Calculated properties

| compound | space group | system | functional | shortest F-Cu distance [Å] | displacement of F off the lattice site [Å] |
|---|---|---|---|---|---|
| copper | Fm-3m, no. 225 | Ta-F complex formed by replacing two Cu atoms with one Ta and one F, 108-site supercell, 2.01 Å apart, on lattice sites 2.53 Å apart, sharing 4 host neighbours | DFT (r2SCAN) | 2.45 | 0.37 |